1. Ni₃Rh (Pm3̄m), (1 1 1)-oriented surface, 4.1-Å-thick slab: SevenNet-0 (machine-learned potential) surface energy γ 1.68 J/m²
2. BiIn₃Te₄ (I4/mmm), (1 0 0)-oriented surface, 15.6-Å-thick slab: PET-MAD-S 1.6 (machine-learned potential) surface energy γ 0.22 J/m²
3. Al₂Ir₃Mo (P4/mmm), (1 1 0)-oriented surface, 6.1-Å-thick slab: r2SCAN+SOC surface energy γ 2.68 J/m²
4. Ru2Co3Ni2 (Cm), (010) surface, 3.6 Å film: DFT (PBEsol) surface energy γ 2.95 J/m²
5. MgZrRhZn (F-43m), (110) surface, 6.8 Å film: MACE-MPA-0 (machine-learned potential) surface energy γ 1.26 J/m²
6. Mg3ZnO4 (Imm2), (100) surface, 7.0 Å film: r2SCAN+D3(BJ) surface energy γ 1.52 J/m²
7. YGe₃ (Cmcm), (1 1 0)-oriented surface, 7.8-Å-thick slab: MACE-MPA-0 (machine-learned potential) surface energy γ 1.06 J/m²
8. Cd₂OSe (Pnma), (1 0 0)-oriented surface, 15.0-Å-thick slab: DFT (PBEsol) surface energy γ 0.46 J/m²